DFT results

rhombohedral Li3VO4·6H2O in R3 was studied in HSE06, where its calculated E_gap equals 5.8 eV.